Simulation summary

trigonal Pt₂HfS₂Se₄ (P3m1), pressure: 1 GPa
functional: r2SCAN
calculated bandgap: 0.27 eV

YSn3 (Pm-3m), on the lattice of USn3
functional: HSE12s
calculated bandgap: 0.00 eV

trigonal CoZnCsH₆ (P312), pressure: 3 GPa
functional: r2SCAN
calculated bandgap: 2.02 eV

CaZnSiGeN4 (I-4)
functional: HSE06
calculated bandgap: 3.63 eV

trigonal SiC (P3m1)
functional: evGW0@r²SCAN
calculated bandgap: 2.77 eV
expt.: SiC (α (wurtzite), P63mc): band gap 3.3 eV (indirect)

trigonal TiCaSeO₆ (P3̄1m)
functional: MGGAC
calculated bandgap: 0.00 eV

cubic K₄HF₃ (Pm3̄m)
functional: PBEsol
calculated bandgap: 4.08 eV

monoclinic Pt₃PdLa₄Si₄ (C2), under biaxial strain of -1% in the (001) plane
functional: PBEsol
calculated bandgap: 0.00 eV

AuInSn (P4mm), at 4 GPa
functional: r2SCAN
calculated bandgap: 0.00 eV

triclinic Sn₆H₁₆O₄P₂ (P1̄), under biaxial strain of +0.75% in the (100) plane
functional: HSE06+D3
calculated bandgap: 3.59 eV

orthorhombic Co₂La₂Mg (Cmmm)
functional: PBEsol+DMFT
calculated bandgap: 0.00 eV

tetragonal GaNi₅P (P4/mmm), under biaxial strain of -2% in the (100) plane
functional: HSE03
calculated bandgap: 0.00 eV

hexagonal NiSe (P6₃/mmc)
functional: r2SCAN
calculated bandgap: 0.00 eV

GeS2 (P21/c), on the lattice of SiS2
functional: evGW@r²SCAN
calculated bandgap: 3.83 eV
expt.: unstrained GeS2 (amorphous): optical gap 3.15 eV

monoclinic Nb₄Ta₂Al (C2/m)
functional: EV93
calculated bandgap: 0.00 eV

pseudobrookite-type TiAl₂O₅, under biaxial strain of +2.4% in the (001) plane
functional: HSE06
calculated bandgap: 4.59 eV